First-principles data

| crystal | space group | system | functional | remark | result |
|---|---|---|---|---|---|
| tetragonal MgBeSe₂ | I4̄2d | - | r2SCAN | - | mean atomic volume 21.3 A^3/atom |
| cubic LiMg₂Ag | Fm3̄m | (111)-oriented surface | r2SCAN | - | surface energy per unit area 0.91 J/m^2 |
| tetragonal ordered Hf₀.₇₅Zr₀.₂₅O₂ | P4̄2m | - | PBEsol | - | crystal density 9.51 g/cm^3; energy above the convex hull of competing phases 41 meV/atom |
| cubic V₆PdBe | Pm3̄ | - | r2SCAN | - | crystal density 6.69 g/cm^3; energy above the convex hull of competing phases 63 meV/atom; cohesive energy 4.58 eV atom⁻¹; density of states at the Fermi level 1.08 per eV per atom |
| rhombohedral Nd₃Th₄N₇ | R3 | wavelength: 633, thickness: 10 | PBEsol, for the best-conducting or the mean polarisation | - | energy of the first plasmon for the polarisation of highest conductivity or averaged over polarisations 1.94 eV |
| rhombohedral Bi₂SbTe | R3̄m | (011̄5)-oriented surface | r2SCAN+rVV10 | - | surface energy per unit area 0.34 J/m^2 |
| triclinic Al₃₂O₄₇ | P1 | wavelength: 193, thickness: 2000, diameter: 50, bias: 3, gap: HSE06, bands: semilocal | AMSET (on r2SCAN's bands) | - | photodiode electron mobility μ_n 161.8 cm2/V·s; hole drift mobility in the photodiode 9.3 cm2/V·s |
| orthorhombic Zn₃CrN₄ | Pmn2₁ | - | G0W0@r2SCAN (with r2SCAN's spin-orbit coupling added) | - | calculated minimum direct band gap (G0W0+SOC) 2.40 eV; calculated E_g,dir − E_g (G0W0+SOC) 0.36 eV |
| rhombohedral K₂Cu₃S₂Br | R3̄m | - | r2SCAN+rVV10 | - | shear modulus μ 12 GPa; Young's modulus 29 GPa |
| trigonal ZnInNS | P3m1 | temperature: 300, grain: 20 | Boltzmann equation in r2SCAN+rVV10 | - | directionally averaged lattice thermal conductivity κ_L at room temperature from the r2SCAN phonon BTE 40.83 W/(m K); lowest principal lattice thermal conductivity at room temperature from the phonon Boltzmann equation with r2SCAN force constants 30.50 W/(m K); κ_L,max/κ_L,min at room temperature (r2SCAN, BTE) 1.51; ⟨Γ/ω⟩ (phonon BTE, r2SCAN, 300 K) 0.64 %; relative coherence contribution to the lattice thermal conductivity at room temperature (BTE, r2SCAN) 0.14 %; orientationally averaged lattice contribution to the thermal conductivity for a crystallite size of 20 nm at room temperature (vdW-corrected r2SCAN) 6.03 W/(m K) |
| tetragonal CaDyTe₂ | P4/mmm | - | r2SCAN | - | shear modulus μ 32 GPa; Young's modulus 80 GPa |
| rhombohedral La₂NiIr₃ | R3̄m | - | r2SCAN, at 300 K with vibrations | - | mean atomic volume at room temperature (r²SCAN, lattice vibrations included) 18.47 A^3/atom |
| cubic Ba₂HgGe | Fm3̄m | - | r2SCAN+rVV10 | - | ΔH_f -0.66 eV atom⁻¹ |
| BaCeAs2 | Fd-3m | temperature: 600, bands: hse06, carriers: holes, doping: 19 | r2SCAN's bands fitted to HSE06's (with spin-orbit coupling) | - | bandgap of the input band structure (HSE06 with SOC) 0.94 eV |
| monoclinic NaRhGeO₄ | P2₁/m | - | HSE06, on the structure from r2SCAN | - | electronic contribution to the relative permittivity at the HSE06 level 3.78 |
| rhombohedral CaTi₄N₅ | R3̄m | - | r2SCAN | - | net magnetic moment μ 0.00 Bohr magnetons per atom |
| monoclinic Mn₂NiAl₂B₂ | P2/m | - | r2SCAN | - | shear modulus μ 122 GPa; Young's modulus 288 GPa |
| trigonal Sc₂O | P3̄m1 | - | PBEsol | - | shear modulus μ 43 GPa; Young's modulus 115 GPa |
| monoclinic Na₂PbNiO₄ | C2/m | temperature: 300 | Boltzmann equation in PET-OMat, on a structure that the potential relaxed and DFT didn't | - | mean phonon thermal conductivity κ_ph at room temperature from the Peierls-Boltzmann equation with a learned interatomic potential 2.91 W/(m K); highest principal lattice thermal conductivity at room temperature from the Peierls–Boltzmann equation with a machine-learned force field 3.11 W/(m K); MLIP-BTE phonon thermal conductivity at room temperature, minimised over all directions 2.79 W/(m K); max-to-min anisotropy ratio of the phonon thermal conductivity at room temperature from BTE calculations with a machine-learned force field 1.12; direction-averaged LTC in the isotopically pure limit at room temperature (MLP-based phonon BTE) 2.91 W/(m K); average phonon linewidth-to-frequency ratio at room temperature from the Boltzmann transport equation with a machine-learned interatomic potential 2.85 % |
| trigonal Ba₆Gd₂Te₃O₁₈ | P3̄ | - | r2SCAN | the magnetic order is undecided | net magnetic moment μ 0.00 Bohr magnetons per atom |
| monoclinic Fe₇Ni₃ | C2/m | - | r2SCAN | - | ω_p,mid/ω_p,max (principal values) 0.99; solar absorptivity of a planar surface 34 %; T_vis (daylight, 200 nm thick film) 0.00 %; Q_LSP (−ε′/ε″) at 555 nm 0.19; reflectivity at 555 nm 56 %; polarization contrast in reflectance at 555 nm 2 points |
| LaWB4 | Pbam | - | r2SCAN | - | net magnetic moment μ 0.00 Bohr magnetons per atom |
| rhombohedral LiHf₂Co₂CuSn₂ | R3m | temperature: 300, bands: hse06, carriers: holes, doping: 19 | r2SCAN's bands fitted to HSE06's (with spin-orbit coupling) | - | bandgap of the input band structure (HSE06 with SOC) 0.75 eV |
| LaCrO3 | Pnma | - | r2SCAN | - | net magnetic moment μ 0.00 Bohr magnetons per atom |